Calculated properties

compound, case, theory, remark, C–H bond length [Å], minimum C–O bond length [Å], largest bond length d(C–O) [Å], perpendicular height above the outermost heavy atom of the adsorbate-free substrate [Å]
clean monoclinic HfO2(001) surface, "C atom (in CHO2; bonded to H and 2 O) of reacted HCOOH (split into CHO2 (on Hf) and H (on O)), coverage 0.95 per nm²", r²SCAN+rVV10, "the surface is metastable, as it has a lower form; other products may be lower", 1.09, 1.24, 1.28, 1.1